Computed values

orthorhombic La2Al3Si (Pmm2)
functional: r²SCAN
per-atom electron population of the occupied Si(3p) states: 3.0
silicon 3p band centre (filled states only, Fermi level at zero): -2.79 eV

monoclinic CoIr5 (C2/m)
functional: r²SCAN
per-atom electron population of the occupied Co(3d) states: 7.6
cobalt 3d band centre (filled states only, Fermi level at zero): -2.66 eV
per-atom electron population of the occupied Ir(5d) states: 7.9
iridium 5d band centre (filled states only, Fermi level at zero): -3.88 eV

trigonal LaPdAuSn (P-3m1)
functional: r²SCAN
per-atom electron population of the occupied La(5d) states: 2.1
lanthanum 5d band centre (filled states only, Fermi level at zero): -2.65 eV
per-atom electron population of the occupied La(4f) states: 0.2
lanthanum 4f band centre (filled states only, Fermi level at zero): -2.28 eV
per-atom electron population of the occupied Pd(4d) states: 9.3
palladium 4d band centre (filled states only, Fermi level at zero): -3.11 eV

FeCoAlB2 (Amm2)
functional: r²SCAN
per-atom electron population of the occupied Fe(3d) states: 6.9
iron 3d band centre (filled states only, Fermi level at zero): -2.70 eV
per-atom electron population of the occupied Co(3d) states: 7.9
cobalt 3d band centre (filled states only, Fermi level at zero): -2.73 eV
per-atom electron population of the occupied Al(3p) states: 2.2
aluminum 3p band centre (filled states only, Fermi level at zero): -5.04 eV

Ti2NiSb (P21/m)
functional: r²SCAN
per-atom electron population of the occupied Sb(5p) states: 3.9
antimony 5p band centre (filled states only, Fermi level at zero): -3.91 eV

C12H16MoO7P (P-1)
functional: r2SCAN+rVV10
per-atom electron population of the occupied Mo(4d) states: 5.2
barycentre of the filled part of the Mo 4d band referenced to the valence band edge Ev: -2.00 eV
per-atom electron population of the occupied H(1s) states: 0.6
barycentre of the filled part of the H 1s band referenced to the valence band edge Ev: -6.19 eV
per-atom electron population of the occupied C(2p) states: 2.7
barycentre of the filled part of the C 2p band referenced to the valence band edge Ev: -5.92 eV

La5Al4 (C2/m)
functional: r²SCAN
per-atom electron population of the occupied La(5d) states: 2.3
lanthanum 5d band centre (filled states only, Fermi level at zero): -1.40 eV
per-atom electron population of the occupied La(4f) states: 0.1
lanthanum 4f band centre (filled states only, Fermi level at zero): -0.90 eV
per-atom electron population of the occupied Al(3p) states: 2.1
aluminum 3p band centre (filled states only, Fermi level at zero): -1.64 eV

monoclinic Li3PaPu2Se6 (C2/m)
functional: r²SCAN
per-atom electron population of the occupied Pa(6d) states: 2.4
per-atom electron population of the occupied Pa(5f) states: 1.8
protactinium 5f band centre (filled states only, Fermi level at zero): -1.37 eV
per-atom electron population of the occupied Pu(6d) states: 1.9
per-atom electron population of the occupied Pu(5f) states: 5.5
plutonium 5f band centre (filled states only, Fermi level at zero): -0.91 eV

tetragonal Ba2HTeF (I-4m2)
functional: r2SCAN+rVV10
per-atom electron population of the occupied Te(5p) states: 5.3
barycentre of the filled part of the Te 5p band referenced to the valence band edge Ev: -0.89 eV
per-atom electron population of the occupied F(2p) states: 5.7
barycentre of the filled part of the F 2p band referenced to the valence band edge Ev: -5.00 eV

LaRhSn (C2/m)
functional: r²SCAN
per-atom electron population of the occupied Sn(5s) states: 1.4
tin 5s band centre (filled states only, Fermi level at zero): -7.98 eV
per-atom electron population of the occupied Sn(5p) states: 2.7
tin 5p band centre (filled states only, Fermi level at zero): -2.90 eV

monoclinic Ca2LaBiO6 (P21/c)
functional: r²SCAN
per-atom electron population of the occupied Bi(6p) states: 1.1
barycentre of the filled part of the Bi 6p band referenced to the valence band edge Ev: -3.50 eV
per-atom electron population of the occupied O(2p) states: 5.0
barycentre of the filled part of the O 2p band referenced to the valence band edge Ev: -1.45 eV

C7H8N2O (P21)
functional: r2SCAN+rVV10
per-atom electron population of the occupied C(2p) states: 2.7
barycentre of the filled part of the C 2p band referenced to the valence band edge Ev: -4.81 eV
per-atom electron population of the occupied H(1s) states: 0.6
barycentre of the filled part of the H 1s band referenced to the valence band edge Ev: -6.44 eV
per-atom electron population of the occupied O(2p) states: 4.8
barycentre of the filled part of the O 2p band referenced to the valence band edge Ev: -3.26 eV

triclinic C9H11Cl3N2O5 (P-1)
functional: r2SCAN+rVV10
per-atom electron population of the occupied C(2p) states: 2.6
barycentre of the filled part of the C 2p band referenced to the valence band edge Ev: -4.58 eV
per-atom electron population of the occupied H(1s) states: 0.6
barycentre of the filled part of the H 1s band referenced to the valence band edge Ev: -5.72 eV
per-atom electron population of the occupied O(2p) states: 4.6
barycentre of the filled part of the O 2p band referenced to the valence band edge Ev: -3.09 eV

monoclinic La5Pt5Au2 (C2/m)
functional: r²SCAN
per-atom electron population of the occupied La(5d) states: 2.1
lanthanum 5d band centre (filled states only, Fermi level at zero): -2.85 eV
per-atom electron population of the occupied La(4f) states: 0.2
lanthanum 4f band centre (filled states only, Fermi level at zero): -2.53 eV
per-atom electron population of the occupied Pt(5d) states: 9.0
platinum 5d band centre (filled states only, Fermi level at zero): -3.18 eV

La3Ni4Ge2 (C2/m)
functional: r²SCAN
per-atom electron population of the occupied Ge(4s) states: 1.4
germanium 4s band centre (filled states only, Fermi level at zero): -8.62 eV
per-atom electron population of the occupied Ge(4p) states: 3.1
germanium 4p band centre (filled states only, Fermi level at zero): -2.47 eV

triclinic C12H21CuN2Si (P-1)
functional: r2SCAN+rVV10
per-atom electron population of the occupied Si(3p) states: 1.3
barycentre of the filled part of the Si 3p band referenced to the valence band edge Ev: -4.68 eV
per-atom electron population of the occupied C(2p) states: 3.0
barycentre of the filled part of the C 2p band referenced to the valence band edge Ev: -5.42 eV

EuRhF6 (P-1)
functional: r²SCAN
per-atom electron population of the occupied Eu(5d) states: 0.8
barycentre of the filled part of the Eu 5d band referenced to the valence band edge Ev: -4.77 eV
per-atom electron population of the occupied Eu(4f) states: 6.2
barycentre of the filled part of the Eu 4f band referenced to the valence band edge Ev: -1.15 eV
per-atom electron population of the occupied Rh(4d) states: 7.0
barycentre of the filled part of the Rh 4d band referenced to the valence band edge Ev: -2.12 eV

triclinic Ba2Se3S (P1)
functional: r2SCAN+rVV10
per-atom electron population of the occupied Ba(5p) states: 6.0
barycentre of the filled part of the Ba 5p band referenced to the valence band edge Ev: -12.40 eV
per-atom electron population of the occupied Se(4p) states: 4.8
barycentre of the filled part of the Se 4p band referenced to the valence band edge Ev: -2.10 eV
per-atom electron population of the occupied S(3p) states: 4.9
barycentre of the filled part of the S 3p band referenced to the valence band edge Ev: -2.33 eV

tetragonal Y2CoNiC (P4/mmm)
functional: r²SCAN
per-atom electron population of the occupied Y(4d) states: 2.1
yttrium 4d band centre (filled states only, Fermi level at zero): -2.22 eV
per-atom electron population of the occupied Co(3d) states: 7.7
cobalt 3d band centre (filled states only, Fermi level at zero): -2.29 eV
per-atom electron population of the occupied Ni(3d) states: 8.9
nickel 3d band centre (filled states only, Fermi level at zero): -1.33 eV

monoclinic Ba3Rh2Bi4 (C2/m)
functional: r2SCAN+rVV10
per-atom electron population of the occupied Bi(6p) states: 3.9
bismuth 6p band centre (filled states only, Fermi level at zero): -2.57 eV

monoclinic Sc4N (C2/c)
functional: r²SCAN
per-atom electron population of the occupied Sc(3d) states: 1.7
scandium 3d band centre (filled states only, Fermi level at zero): -1.33 eV
per-atom electron population of the occupied N(2p) states: 4.3
nitrogen 2p band centre (filled states only, Fermi level at zero): -4.50 eV

tetragonal Ba4SnS5 (I4)
functional: r2SCAN+rVV10
per-atom electron population of the occupied Ba(5p) states: 6.0
barycentre of the filled part of the Ba 5p band referenced to the valence band edge Ev: -12.20 eV
per-atom electron population of the occupied Sn(5s) states: 1.9
barycentre of the filled part of the Sn 5s band referenced to the valence band edge Ev: -5.02 eV
per-atom electron population of the occupied Sn(5p) states: 1.8
per-atom electron population of the occupied S(3p) states: 5.3

triclinic Cs4CuGe2O7 (P-1)
functional: r2SCAN+U
per-atom electron population of the occupied Cs(5p) states: 5.9
barycentre of the filled part of the Cs 5p band referenced to the valence band edge Ev: -7.51 eV
per-atom electron population of the occupied Cu(3d) states: 9.2
barycentre of the filled part of the Cu 3d band referenced to the valence band edge Ev: -3.52 eV
per-atom electron population of the occupied Ge(4s) states: 0.5
barycentre of the filled part of the Ge 4s band referenced to the valence band edge Ev: -6.88 eV

orthorhombic SrMg2Pt (Cmcm)
functional: r²SCAN
per-atom electron population of the occupied Pt(5d) states: 9.6
platinum 5d band centre (filled states only, Fermi level at zero): -3.21 eV